Relaxed structures from a DFT study of the reaction O-H* + TiBr4 → O-TiBr3* + HBr (first ligand exchange) on hydroxylated α-Al2O3(0001), with 15.3 bridging OH per nm²

They can include metastable forms, forms that only their symmetry keeps from distorting, and reference structures, such as a clean host or a free molecule. Many lattices were held, and may come from another functional. Learned potentials proposed many of the starting structures, and made any amorphous part.

A slab (49 Al, 4 Br, 21 H, 84 O and 1 Ti atoms), relaxed in r2SCAN+rVV10 with the first 35 atoms held:
159
Lattice="12.5758 0 0 -6.2879 10.891 0 0 0 25" pbc="T T F"
Al 0.001 0 6
Al 8.085 1.556 6
Al 3.594 3.112 6
Al -0.897 4.668 6
Al 7.187 6.224 6
Al 2.696 7.78 6
Al -1.796 9.335 6
O 11.002 0.59 6.137
O 1.299 1.069 6.137
O 3.871 1.453 6.137
O 6.511 2.146 6.137
O 9.383 2.625 6.137
O -0.621 3.009 6.137
O 2.019 3.702 6.137
O 4.892 4.181 6.137
O 7.464 4.565 6.137
O -2.472 5.258 6.137
O 0.401 5.737 6.137
O 2.972 6.121 6.137
O 5.612 6.814 6.137
O -4.091 7.293 6.137
O -1.519 7.677 6.137
O 1.121 8.369 6.137
O 3.994 8.848 6.137
O 6.565 9.233 6.137
O -3.37 9.925 6.137
O -0.498 10.404 6.137
O 2.074 10.789 6.137
Al 5.391 1.038 7.002
Al 0.899 2.594 7.002
Al 8.984 4.149 7.002
Al 4.492 5.705 7.002
Al 0.001 7.261 7.002
Al -4.491 8.817 7.002
Al 3.594 10.373 7.002
Al 2.694 0.517 7.281
Al 10.78 2.072 7.279
Al 6.292 3.63 7.278
Al 1.798 5.188 7.276
Al -2.696 6.743 7.275
Al 5.391 8.3 7.28
Al 0.9 9.856 7.275
O 4.277 0.07 8.278
O 6.789 0.556 8.271
O 9.602 0.929 8.274
O -0.211 1.624 8.278
O 2.296 2.127 8.292
O 5.112 2.494 8.284
O 7.872 3.175 8.277
O 10.38 3.668 8.27
O 0.624 4.046 8.289
O 3.381 4.728 8.287
O 5.885 5.219 8.284
O 8.697 5.596 8.275
O -1.122 6.293 8.264
O 1.398 6.782 8.272
O 4.207 7.15 8.277
O 6.971 7.845 8.276
O -3.095 8.339 8.273
O -0.287 8.713 8.274
O 2.48 9.401 8.272
O 4.994 9.894 8.275
O -4.773 10.27 8.275
Al 8.093 1.547 9.149
Al -0.914 4.668 9.136
Al 2.694 7.785 9.146
Al 0.005 0 9.156
Al 3.606 3.109 9.153
Al 7.19 6.223 9.151
Al -1.804 9.338 9.152
Al 5.399 1.026 9.608
Al 0.899 2.593 9.617
Al 8.975 4.14 9.608
Al 4.498 5.708 9.611
Al -0.018 7.289 9.586
Al -4.493 8.815 9.609
Al 3.601 10.367 9.611
O 3.866 1.677 10.445
O 6.713 2.023 10.443
O 0.162 5.647 10.408
O 3.814 8.728 10.449
O 8.368 0.109 10.457
O 11.196 0.476 10.462
O 1.121 0.967 10.463
O 9.207 2.51 10.458
O -0.619 3.238 10.454
O 2.238 3.631 10.525
O 4.691 4.091 10.527
O 7.456 4.783 10.46
O -2.299 5.135 10.46
O 2.967 6.312 10.454
O 5.807 6.7 10.455
O 8.299 7.179 10.455
O -1.528 7.9 10.454
O 1.315 8.243 10.451
O 6.571 9.461 10.459
O -3.183 9.811 10.458
O -0.677 10.288 10.46
Al 1.688 5.235 11.251
Al 2.699 0.504 11.398
Al 10.788 2.066 11.393
Al 6.323 3.604 11.38
Al -2.702 6.733 11.387
Al 5.408 8.304 11.396
Al 0.915 9.832 11.39
Al 12.562 0.02 11.732
Al 8.078 1.556 11.718
Al 3.624 3.069 11.731
Al -0.933 4.675 11.713
Al 7.16 6.243 11.718
Al 2.718 7.782 11.724
Al -1.811 9.345 11.719
O 5.176 2.588 12.506
O 0.668 4.24 12.507
O 1.642 6.582 12.521
O 4.261 7.326 12.517
O 6.949 0.423 12.595
O 9.617 1.094 12.562
O -0.414 1.548 12.616
O 2.454 2.012 12.574
H 0.34 2.162 12.648
O 7.678 3.089 12.6
O -2.032 3.551 12.611
H 8.433 3.701 12.649
O 6.017 5.1 12.609
O 8.694 5.755 12.559
O -1.322 6.201 12.602
H -0.608 6.862 12.624
O 6.778 7.764 12.612
O -2.947 8.215 12.591
O -0.268 8.846 12.561
O 2.273 9.289 12.617
O 5.141 9.784 12.594
O -4.759 10.446 12.569
O -2.216 10.863 12.61
H 4.821 0.591 12.651
H 7.54 8.368 12.65
H 3.03 9.899 12.672
H 4.452 5.02 12.916
O 3.569 4.541 13.181
H 5.407 2.678 13.44
H 0.744 4.515 13.433
H 7.298 0.171 13.455
H 9.784 1.32 13.478
H 2.672 1.791 13.489
H -1.665 3.285 13.46
H 6.371 4.817 13.467
H 8.851 5.97 13.48
H 1.572 6.461 13.476
H 4.406 7.413 13.465
H -2.614 7.958 13.454
H -0.104 9.097 13.472
H 5.454 9.495 13.456
H -4.583 10.661 13.487
Ti 3.468 4.537 15.04
Br 1.162 5.396 15.525
Br 5.738 3.687 15.581
Br 2.641 2.37 15.809
Br 4.265 6.715 15.78

A slab (49 Al, 4 Br, 21 H, 84 O and 1 Ti atoms), relaxed in r2SCAN+rVV10 with the first 35 atoms held:
159
Lattice="12.5758 0 0 -6.2879 10.891 0 0 0 25" pbc="T T F"
Al 0.001 0 6
Al 8.085 1.556 6
Al 3.594 3.112 6
Al -0.897 4.668 6
Al 7.187 6.224 6
Al 2.696 7.78 6
Al -1.796 9.335 6
O 11.002 0.59 6.137
O 1.299 1.069 6.137
O 3.871 1.453 6.137
O 6.511 2.146 6.137
O 9.383 2.625 6.137
O -0.621 3.009 6.137
O 2.019 3.702 6.137
O 4.892 4.181 6.137
O 7.464 4.565 6.137
O -2.472 5.258 6.137
O 0.401 5.737 6.137
O 2.972 6.121 6.137
O 5.612 6.814 6.137
O -4.091 7.293 6.137
O -1.519 7.677 6.137
O 1.121 8.369 6.137
O 3.994 8.848 6.137
O 6.565 9.233 6.137
O -3.37 9.925 6.137
O -0.498 10.404 6.137
O 2.074 10.789 6.137
Al 5.391 1.038 7.002
Al 0.899 2.594 7.002
Al 8.984 4.149 7.002
Al 4.492 5.705 7.002
Al 0.001 7.261 7.002
Al -4.491 8.817 7.002
Al 3.594 10.373 7.002
Al 2.695 0.517 7.282
Al 10.78 2.072 7.279
Al 6.292 3.63 7.278
Al 1.798 5.188 7.276
Al -2.697 6.743 7.275
Al 5.391 8.299 7.281
Al 0.9 9.856 7.275
O 4.277 0.07 8.278
O 6.789 0.556 8.271
O 9.602 0.929 8.274
O -0.211 1.624 8.279
O 2.296 2.127 8.292
O 5.112 2.494 8.284
O 7.872 3.175 8.277
O 10.38 3.668 8.27
O 0.624 4.046 8.289
O 3.381 4.728 8.287
O 5.885 5.219 8.285
O 8.697 5.596 8.274
O -1.122 6.293 8.264
O 1.398 6.782 8.272
O 4.207 7.15 8.277
O 6.971 7.845 8.276
O -3.095 8.339 8.273
O -0.287 8.713 8.274
O 2.48 9.401 8.272
O 4.994 9.894 8.276
O -4.773 10.27 8.275
Al 8.093 1.546 9.148
Al -0.915 4.668 9.136
Al 2.694 7.785 9.146
Al 0.005 0 9.156
Al 3.606 3.109 9.153
Al 7.19 6.223 9.151
Al -1.805 9.338 9.152
Al 5.398 1.026 9.608
Al 0.899 2.592 9.617
Al 8.975 4.14 9.609
Al 4.498 5.708 9.611
Al -0.018 7.289 9.586
Al -4.493 8.815 9.61
Al 3.601 10.367 9.611
O 3.866 1.677 10.446
O 6.713 2.023 10.442
O 0.163 5.647 10.408
O 3.813 8.728 10.449
O 8.368 0.109 10.457
O 11.196 0.476 10.462
O 1.121 0.967 10.463
O 9.208 2.509 10.456
O -0.619 3.238 10.455
O 2.238 3.631 10.526
O 4.691 4.09 10.527
O 7.455 4.782 10.46
O -2.299 5.136 10.459
O 2.966 6.312 10.453
O 5.807 6.699 10.455
O 8.3 7.179 10.455
O -1.529 7.899 10.454
O 1.315 8.243 10.451
O 6.571 9.461 10.46
O -3.183 9.811 10.458
O -0.676 10.288 10.461
Al 1.689 5.235 11.251
Al 2.699 0.504 11.399
Al 10.787 2.066 11.393
Al 6.323 3.604 11.379
Al -2.702 6.732 11.388
Al 5.407 8.303 11.397
Al 0.914 9.832 11.389
Al 12.562 0.019 11.733
Al 8.078 1.556 11.717
Al 3.625 3.068 11.731
Al -0.932 4.675 11.712
Al 7.16 6.243 11.719
Al 2.717 7.782 11.723
Al -1.811 9.344 11.718
O 5.178 2.586 12.505
O 0.668 4.241 12.51
O 1.64 6.583 12.521
O 4.26 7.325 12.516
O 6.95 0.423 12.596
O 9.616 1.094 12.561
O -0.416 1.548 12.615
O 2.453 2.012 12.575
H 0.338 2.163 12.647
O 7.678 3.089 12.598
O -2.035 3.552 12.607
H 8.435 3.699 12.646
O 6.017 5.1 12.61
O 8.694 5.755 12.558
O -1.321 6.201 12.602
H -0.607 6.861 12.624
O 6.777 7.764 12.612
O -2.948 8.215 12.589
O -0.268 8.845 12.56
O 2.273 9.288 12.618
O 5.139 9.784 12.594
O -4.76 10.446 12.57
O -2.216 10.862 12.609
H 4.819 0.592 12.651
H 7.538 8.369 12.652
H 3.031 9.896 12.672
H 4.454 5.015 12.919
O 3.57 4.538 13.185
H 5.41 2.674 13.438
H 0.743 4.522 13.433
H 7.304 0.173 13.454
H 9.785 1.317 13.478
H 2.666 1.794 13.491
H -1.679 3.292 13.462
H 6.374 4.815 13.466
H 8.853 5.958 13.482
H 1.582 6.46 13.476
H 4.407 7.406 13.464
H -2.618 7.958 13.455
H -0.106 9.097 13.472
H 5.447 9.497 13.458
H -4.582 10.657 13.488
Ti 3.471 4.53 15.043
Br 1.179 5.415 15.531
Br 5.733 3.658 15.587
Br 2.626 2.37 15.815
Br 4.296 6.703 15.772

A slab (49 Al, 4 Br, 21 H, 84 O and 1 Ti atoms), relaxed in r2SCAN+rVV10 with the first 35 atoms held:
159
Lattice="12.5758 0 0 -6.2879 10.891 0 0 0 25" pbc="T T F"
Al 0.001 0 6
Al 8.085 1.556 6
Al 3.594 3.112 6
Al -0.897 4.668 6
Al 7.187 6.224 6
Al 2.696 7.78 6
Al -1.796 9.335 6
O 11.002 0.59 6.137
O 1.299 1.069 6.137
O 3.871 1.453 6.137
O 6.511 2.146 6.137
O 9.383 2.625 6.137
O -0.621 3.009 6.137
O 2.019 3.702 6.137
O 4.892 4.181 6.137
O 7.464 4.565 6.137
O -2.472 5.258 6.137
O 0.401 5.737 6.137
O 2.972 6.121 6.137
O 5.612 6.814 6.137
O -4.091 7.293 6.137
O -1.519 7.677 6.137
O 1.121 8.369 6.137
O 3.994 8.848 6.137
O 6.565 9.233 6.137
O -3.37 9.925 6.137
O -0.498 10.404 6.137
O 2.074 10.789 6.137
Al 5.391 1.038 7.002
Al 0.899 2.594 7.002
Al 8.984 4.149 7.002
Al 4.492 5.705 7.002
Al 0.001 7.261 7.002
Al -4.491 8.817 7.002
Al 3.594 10.373 7.002
Al 2.696 0.519 7.278
Al 10.78 2.075 7.278
Al 6.289 3.631 7.278
Al 1.798 5.187 7.278
Al -2.694 6.742 7.278
Al 5.39 8.298 7.278
Al 0.899 9.854 7.278
O 4.276 0.067 8.278
O 6.788 0.559 8.277
O 9.599 0.932 8.277
O -0.215 1.622 8.278
O 2.296 2.114 8.276
O 5.108 2.488 8.278
O 7.869 3.178 8.279
O 10.38 3.671 8.276
O 0.616 4.044 8.276
O 3.378 4.734 8.279
O 5.889 5.227 8.276
O 8.7 5.599 8.277
O -1.114 6.29 8.278
O 1.398 6.782 8.276
O 4.209 7.155 8.277
O 6.97 7.846 8.278
O -3.093 8.338 8.276
O -0.283 8.711 8.276
O 2.479 9.402 8.278
O 4.991 9.894 8.276
O -4.774 10.267 8.277
Al 3.595 3.11 9.15
Al -0.896 4.666 9.148
Al 7.187 6.223 9.149
Al 2.696 7.778 9.149
Al -1.795 9.334 9.148
Al -6.286 10.889 9.149
Al 8.086 1.555 9.15
Al 5.388 1.038 9.607
Al 0.897 2.594 9.606
Al 8.98 4.151 9.606
Al 4.489 5.705 9.607
Al -0.002 7.262 9.606
Al -4.493 8.818 9.606
Al 3.59 10.373 9.606
O 8.36 0.122 10.46
O 11.187 0.477 10.463
O 1.112 0.964 10.462
O 3.87 1.677 10.461
O 6.696 2.033 10.466
O 9.195 2.52 10.462
O -0.624 3.232 10.454
O 2.206 3.589 10.462
O 4.705 4.076 10.463
O 7.461 4.788 10.459
O -2.287 5.146 10.466
O 0.211 5.632 10.461
O 2.97 6.345 10.459
O 5.796 6.701 10.464
O 8.296 7.186 10.458
O -1.521 7.899 10.458
O 1.307 8.258 10.461
O 3.806 8.743 10.462
O 6.564 9.457 10.459
O -3.185 9.814 10.461
O -0.685 10.298 10.461
Al 2.697 0.517 11.382
Al 10.781 2.072 11.377
Al 6.289 3.629 11.384
Al 1.797 5.184 11.382
Al -2.695 6.741 11.381
Al 5.39 8.297 11.382
Al 0.9 9.852 11.382
Al 12.554 0.019 11.716
Al 8.063 1.575 11.72
Al 3.572 3.133 11.718
Al -0.918 4.687 11.715
Al 7.163 6.244 11.716
Al 2.673 7.798 11.716
Al -1.818 9.354 11.715
O 0.623 4.204 12.549
O 6.938 0.441 12.605
H 4.825 0.595 12.647
O 9.606 1.099 12.561
O -0.423 1.542 12.622
O 2.451 1.997 12.606
H 0.331 2.159 12.639
O 5.113 2.657 12.565
O 7.664 3.098 12.627
O -2.039 3.55 12.602
H 8.42 3.713 12.639
O 3.167 4.653 12.625
O 6.043 5.109 12.607
H 3.918 5.273 12.648
O 8.706 5.768 12.557
O -1.319 6.206 12.636
O 1.543 6.667 12.595
H -0.566 6.826 12.643
O 4.214 7.322 12.562
O 6.764 7.765 12.622
O -2.951 8.221 12.587
H 7.519 8.38 12.638
O -0.275 8.875 12.554
O 2.271 9.319 12.623
O 5.144 9.776 12.606
H 3.025 9.935 12.645
O -4.768 10.436 12.563
O -2.22 10.872 12.627
H 7.332 0.149 13.432
H 2.857 1.707 13.428
H -1.627 3.25 13.418
H 6.45 4.82 13.43
H 1.918 6.384 13.434
H -2.583 7.955 13.435
H 5.55 9.485 13.427
H 9.78 1.355 13.468
H 5.278 2.924 13.47
H 0.795 4.448 13.461
H 8.87 6.031 13.463
H 4.378 7.585 13.469
H -0.105 9.114 13.466
H -4.605 10.708 13.467
Br 9.689 4.674 15.717
Br -1.583 8.292 15.839
Br 0.907 5.337 15.894
Ti -1.218 6.087 16.493
Br -1.306 6.053 18.81

A slab (49 Al, 4 Br, 21 H, 84 O and 1 Ti atoms), relaxed in r2SCAN+rVV10 with the first 35 atoms held:
159
Lattice="12.5758 0 0 -6.2879 10.891 0 0 0 25" pbc="T T F"
Al 0.001 0 6
Al 8.085 1.556 6
Al 3.594 3.112 6
Al -0.897 4.668 6
Al 7.187 6.224 6
Al 2.696 7.78 6
Al -1.796 9.335 6
O 11.002 0.59 6.137
O 1.299 1.069 6.137
O 3.871 1.453 6.137
O 6.511 2.146 6.137
O 9.383 2.625 6.137
O -0.621 3.009 6.137
O 2.019 3.702 6.137
O 4.892 4.181 6.137
O 7.464 4.565 6.137
O -2.472 5.258 6.137
O 0.401 5.737 6.137
O 2.972 6.121 6.137
O 5.612 6.814 6.137
O -4.091 7.293 6.137
O -1.519 7.677 6.137
O 1.121 8.369 6.137
O 3.994 8.848 6.137
O 6.565 9.233 6.137
O -3.37 9.925 6.137
O -0.498 10.404 6.137
O 2.074 10.788 6.137
Al 5.39 1.038 7.002
Al 0.899 2.594 7.002
Al 8.984 4.149 7.002
Al 4.492 5.705 7.002
Al 0.001 7.261 7.002
Al -4.49 8.817 7.002
Al 3.594 10.373 7.002
Al 2.696 0.519 7.279
Al 10.78 2.075 7.279
Al 6.289 3.631 7.278
Al 1.797 5.187 7.279
Al -2.694 6.742 7.279
Al 5.391 8.298 7.278
Al 0.899 9.854 7.278
O 4.276 0.067 8.279
O 6.788 0.559 8.276
O 9.598 0.932 8.277
O -0.215 1.622 8.279
O 2.296 2.115 8.277
O 5.107 2.488 8.277
O 7.869 3.178 8.278
O 10.381 3.671 8.276
O 0.616 4.043 8.278
O 3.377 4.734 8.279
O 5.889 5.226 8.276
O 8.7 5.599 8.278
O -1.114 6.29 8.279
O 1.398 6.782 8.276
O 4.209 7.155 8.277
O 6.971 7.846 8.279
O -3.093 8.339 8.276
O -0.282 8.711 8.277
O 2.48 9.402 8.278
O 4.991 9.894 8.276
O -4.773 10.267 8.277
Al 8.086 1.555 9.148
Al 7.187 6.222 9.15
Al 2.696 7.778 9.148
Al -1.794 9.334 9.149
Al -6.286 10.889 9.149
Al 3.595 3.11 9.15
Al -0.897 4.667 9.15
Al 5.387 1.038 9.607
Al 0.896 2.594 9.608
Al 8.98 4.151 9.606
Al 4.489 5.706 9.606
Al -0.002 7.262 9.607
Al -4.492 8.817 9.606
Al 3.59 10.374 9.606
O 8.359 0.12 10.46
O 11.187 0.477 10.465
O 1.112 0.964 10.464
O 3.869 1.678 10.461
O 6.695 2.035 10.462
O 9.195 2.52 10.46
O -0.623 3.232 10.461
O 2.204 3.589 10.465
O 4.704 4.076 10.463
O 7.462 4.789 10.46
O -2.288 5.144 10.464
O 0.212 5.631 10.461
O 2.969 6.345 10.456
O 5.799 6.7 10.461
O 8.298 7.187 10.463
O -1.522 7.9 10.457
O 1.308 8.26 10.462
O 3.805 8.744 10.462
O 6.565 9.457 10.457
O -3.186 9.813 10.465
O -0.686 10.298 10.459
Al 2.697 0.518 11.384
Al 10.78 2.073 11.383
Al 6.288 3.629 11.383
Al 1.797 5.186 11.383
Al -2.693 6.74 11.383
Al 5.393 8.296 11.376
Al 0.897 9.851 11.383
Al 12.555 0.019 11.716
Al 8.061 1.575 11.713
Al 3.57 3.134 11.718
Al -0.921 4.687 11.718
Al 7.165 6.243 11.717
Al 2.675 7.799 11.714
Al -1.818 9.354 11.717
O 4.219 7.319 12.55
O 6.932 0.443 12.593
H 4.828 0.597 12.642
O 9.601 1.101 12.559
O -0.425 1.538 12.628
O 2.45 1.997 12.608
H 0.329 2.154 12.649
O 5.112 2.658 12.565
O 7.661 3.095 12.624
O -2.043 3.552 12.607
H 8.416 3.71 12.644
O 0.621 4.211 12.564
O 3.167 4.655 12.625
O 6.043 5.109 12.607
H 3.919 5.274 12.644
O 8.707 5.766 12.563
O -1.321 6.209 12.623
O 1.543 6.668 12.592
H -0.566 6.824 12.638
O 6.764 7.764 12.622
O -2.94 8.22 12.607
H 7.519 8.379 12.643
O -0.275 8.875 12.551
O 2.274 9.316 12.638
O 5.147 9.771 12.6
H 3.026 9.937 12.648
O -4.767 10.434 12.564
O -2.218 10.875 12.626
H 7.293 0.171 13.441
H 2.859 1.706 13.428
H -1.639 3.263 13.43
H 6.45 4.819 13.429
H 1.924 6.395 13.431
H -2.536 7.932 13.43
H 5.554 9.468 13.416
H 9.748 1.382 13.463
H 5.278 2.927 13.469
H 0.791 4.477 13.469
H 8.875 6.031 13.468
H 4.39 7.559 13.462
H -0.102 9.116 13.463
H -4.603 10.701 13.469
Br 4.059 10.681 15.688
Br 2.939 7.02 15.834
Br 0.302 9.876 15.9
Ti 2.46 9.205 16.485
Br 2.571 9.253 18.8

A slab (49 Al, 4 Br, 21 H, 84 O and 1 Ti atoms), relaxed in r2SCAN+rVV10 with the first 35 atoms held:
159
Lattice="12.5758 0 0 -6.2879 10.891 0 0 0 25" pbc="T T F"
Al 0.001 0 6
Al 8.085 1.556 6
Al 3.594 3.112 6
Al -0.897 4.668 6
Al 7.187 6.224 6
Al 2.696 7.78 6
Al -1.796 9.335 6
O 11.002 0.59 6.137
O 1.299 1.069 6.137
O 3.871 1.453 6.137
O 6.511 2.146 6.137
O 9.383 2.625 6.137
O -0.621 3.009 6.137
O 2.019 3.702 6.137
O 4.892 4.181 6.137
O 7.464 4.565 6.137
O -2.472 5.258 6.137
O 0.401 5.737 6.137
O 2.972 6.121 6.137
O 5.612 6.814 6.137
O -4.091 7.293 6.137
O -1.519 7.677 6.137
O 1.121 8.369 6.137
O 3.994 8.848 6.137
O 6.565 9.233 6.137
O -3.37 9.925 6.137
O -0.498 10.404 6.137
O 2.074 10.789 6.137
Al 5.391 1.038 7.002
Al 0.899 2.594 7.002
Al 8.984 4.149 7.002
Al 4.492 5.705 7.002
Al 0.001 7.261 7.002
Al -4.491 8.817 7.002
Al 3.594 10.373 7.002
Al 2.695 0.521 7.28
Al 10.78 2.072 7.279
Al 6.287 3.628 7.279
Al 1.8 5.186 7.279
Al -2.694 6.744 7.273
Al 5.388 8.301 7.278
Al 0.901 9.855 7.279
O 4.272 0.07 8.278
O 6.787 0.56 8.278
O 9.599 0.93 8.274
O -0.214 1.625 8.28
O 2.297 2.117 8.279
O 5.108 2.488 8.281
O 7.868 3.176 8.281
O 10.379 3.671 8.273
O 0.619 4.047 8.277
O 3.379 4.734 8.282
O 5.889 5.222 8.274
O 8.698 5.597 8.275
O -1.113 6.288 8.277
O 1.399 6.78 8.278
O 4.209 7.153 8.277
O 6.969 7.847 8.272
O -3.094 8.339 8.276
O -0.283 8.71 8.272
O 2.483 9.401 8.276
O 4.992 9.895 8.274
O -4.775 10.268 8.28
Al -0.891 4.661 9.134
Al 7.177 6.221 9.128
Al -1.793 9.345 9.145
Al 12.571 0.003 9.158
Al 8.089 1.548 9.156
Al 3.596 3.111 9.16
Al 2.702 7.781 9.154
Al 5.391 1.043 9.617
Al 0.902 2.59 9.616
Al 8.974 4.127 9.598
Al 4.483 5.703 9.615
Al 0.018 7.266 9.595
Al -4.507 8.834 9.6
Al 3.597 10.372 9.613
O -2.288 5.15 10.446
O 8.289 7.18 10.434
O -1.52 7.899 10.436
O 1.317 8.261 10.445
O -0.687 10.293 10.45
O 8.362 0.118 10.46
O 11.191 0.478 10.465
O 1.12 0.957 10.464
O 3.871 1.681 10.468
O 6.698 2.037 10.479
O 9.199 2.506 10.453
O -0.627 3.237 10.451
O 2.2 3.597 10.471
O 4.709 4.077 10.473
O 7.469 4.784 10.469
O 0.197 5.643 10.478
O 2.967 6.345 10.468
O 5.8 6.701 10.454
O 3.816 8.74 10.465
O 6.556 9.455 10.456
O -3.185 9.794 10.479
Al -2.696 6.759 11.231
Al 2.707 0.524 11.406
Al 10.781 2.071 11.402
Al 6.276 3.616 11.424
Al 1.799 5.191 11.422
Al 5.394 8.297 11.399
Al 0.901 9.847 11.39
Al 0 0.015 11.729
Al 8.076 1.554 11.726
Al 3.562 3.138 11.732
Al -0.901 4.673 11.694
Al 7.163 6.209 11.68
Al 2.672 7.8 11.721
Al -1.802 9.349 11.724
O 6.827 7.746 12.522
O -0.267 8.854 12.497
O 6.93 0.432 12.596
O 9.614 1.105 12.576
O -0.429 1.541 12.613
O 2.434 2.003 12.596
O 5.09 2.676 12.604
O 7.7 3.104 12.556
O -2.079 3.603 12.551
O 0.606 4.242 12.572
O 3.165 4.661 12.627
H 8.942 4.833 12.589
O 6.082 5.108 12.617
O 8.8 5.812 12.593
O -1.37 6.263 12.629
O 1.517 6.687 12.586
O 4.208 7.33 12.583
O -2.938 8.125 12.629
O 2.274 9.321 12.613
O 5.159 9.773 12.607
H 3.019 9.946 12.645
O -4.738 10.425 12.558
O -2.223 10.853 12.619
H 4.829 0.559 12.7
H 0.317 2.161 12.68
H 3.904 5.292 12.669
H -0.597 6.874 12.674
H -3.838 8.519 12.663
H 7.235 0.122 13.454
H 9.81 1.334 13.487
H 2.748 1.748 13.468
H 5.176 2.993 13.506
H 7.716 3.261 13.509
H -1.838 3.464 13.479
H 0.668 4.439 13.512
H 6.405 4.983 13.524
H 1.768 6.461 13.486
H 4.286 7.604 13.499
H 6.816 7.789 13.49
H -0.168 8.916 13.457
H 5.446 9.613 13.51
H -4.571 10.556 13.495
Ti -2.749 6.587 14.281
Br 8.1 4.843 15.316
Br -4.476 8.145 15.337
Br -1.208 4.873 15.36
Br -1.16 8.166 15.379

A slab (49 Al, 3 Br, 20 H, 84 O and 1 Ti atoms), relaxed in r2SCAN+rVV10 with the first 35 atoms held:
157
Lattice="12.5758 0 0 -6.2879 10.891 0 0 0 25" pbc="T T F"
Al 0.001 0 6
Al 8.085 1.556 6
Al 3.594 3.112 6
Al -0.897 4.668 6
Al 7.187 6.224 6
Al 2.696 7.78 6
Al -1.796 9.335 6
O 11.002 0.59 6.137
O 1.299 1.069 6.137
O 3.871 1.453 6.137
O 6.511 2.146 6.137
O 9.383 2.625 6.137
O -0.621 3.009 6.137
O 2.019 3.702 6.137
O 4.892 4.181 6.137
O 7.464 4.565 6.137
O -2.472 5.258 6.137
O 0.401 5.737 6.137
O 2.972 6.121 6.137
O 5.612 6.814 6.137
O -4.091 7.293 6.137
O -1.519 7.677 6.137
O 1.121 8.369 6.137
O 3.994 8.848 6.137
O 6.565 9.233 6.137
O -3.37 9.925 6.137
O -0.498 10.404 6.137
O 2.074 10.789 6.137
Al 5.391 1.038 7.002
Al 0.899 2.594 7.002
Al 8.984 4.149 7.002
Al 4.492 5.705 7.002
Al 0.001 7.261 7.002
Al -4.491 8.817 7.002
Al 3.594 10.373 7.002
Al 2.695 0.516 7.279
Al 10.779 2.073 7.279
Al 6.291 3.63 7.279
Al 1.796 5.187 7.274
Al -2.696 6.744 7.278
Al 5.392 8.299 7.279
Al 0.899 9.857 7.278
O 4.277 0.069 8.278
O 6.788 0.562 8.278
O 9.599 0.933 8.278
O -0.215 1.622 8.281
O 2.296 2.116 8.275
O 5.111 2.491 8.277
O 7.871 3.178 8.282
O 10.383 3.666 8.277
O 0.614 4.043 8.278
O 3.377 4.733 8.278
O 5.888 5.223 8.278
O 8.701 5.597 8.278
O -1.115 6.291 8.275
O 1.397 6.784 8.277
O 4.207 7.153 8.274
O 6.973 7.844 8.276
O -3.093 8.338 8.273
O -0.284 8.713 8.277
O 2.476 9.405 8.277
O 4.991 9.894 8.275
O -4.774 10.265 8.274
Al 3.6 3.106 9.135
Al -0.906 4.666 9.14
Al 2.697 7.788 9.146
Al 8.089 1.556 9.158
Al 7.191 6.223 9.152
Al -1.802 9.338 9.153
Al 6.291 10.883 9.155
Al 5.395 1.037 9.613
Al 0.894 2.573 9.602
Al 8.978 4.148 9.617
Al 4.503 5.709 9.6
Al -0.014 7.282 9.597
Al -4.491 8.814 9.61
Al 3.595 10.378 9.612
O 0.205 5.632 10.438
O 2.967 6.342 10.444
O 5.805 6.704 10.446
O 3.807 8.737 10.45
O 8.364 0.131 10.459
O 11.19 0.478 10.465
O 1.115 0.949 10.453
O 3.865 1.678 10.451
O 6.694 2.041 10.472
O 9.207 2.524 10.474
O -0.601 3.233 10.479
O 2.197 3.599 10.453
O 4.685 4.081 10.48
O 7.457 4.787 10.467
O -2.28 5.136 10.465
O 8.305 7.181 10.461
O -1.526 7.901 10.455
O 1.306 8.252 10.472
O 6.564 9.45 10.459
O -3.18 9.808 10.459
O -0.676 10.295 10.462
Al 1.78 5.206 11.243
Al 2.699 0.498 11.396
Al 10.791 2.064 11.409
Al 6.287 3.632 11.413
Al -2.696 6.736 11.392
Al 5.395 8.292 11.398
Al 0.912 9.869 11.393
Al 12.558 0.002 11.725
Al 8.071 1.589 11.73
Al 3.57 3.105 11.692
Al -0.891 4.66 11.713
Al 7.159 6.242 11.716
Al 2.699 7.816 11.724
Al -1.795 9.341 11.721
O 2.411 2.01 12.529
O -1.277 6.22 12.514
O 4.222 7.31 12.509
O 6.937 0.456 12.6
O 9.609 1.113 12.574
O -0.411 1.524 12.623
O 5.085 2.683 12.576
O 7.65 3.104 12.63
O -1.983 3.548 12.638
O 3.123 4.682 12.633
O 6 5.129 12.581
O 8.692 5.768 12.583
O 1.562 6.657 12.631
H 0.656 7.037 12.632
O 6.766 7.762 12.614
O -2.94 8.221 12.596
H 7.51 8.389 12.643
O -0.243 8.874 12.567
O 2.276 9.329 12.608
O 5.126 9.773 12.584
O -4.764 10.43 12.567
O -2.219 10.862 12.613
H 4.812 0.596 12.667
H 0.37 2.1 12.678
H 8.382 3.743 12.685
O 0.676 4.358 12.682
H 3.898 5.287 12.699
H 3.04 9.931 12.662
H 7.289 0.189 13.454
H 9.775 1.343 13.49
H 2.559 1.875 13.472
H 5.24 2.853 13.506
H -1.588 3.267 13.47
H 6.253 4.924 13.485
H 8.766 6.058 13.494
H -1.324 6.214 13.479
H 4.325 7.321 13.47
H -2.654 8.058 13.498
H -0.098 9.11 13.486
H 5.409 9.492 13.459
H -4.598 10.666 13.482
Ti 1.624 5.008 14.081
Br -0.139 6.091 15.424
Br 3.47 6.174 15.357
Br 1.774 3.014 15.467
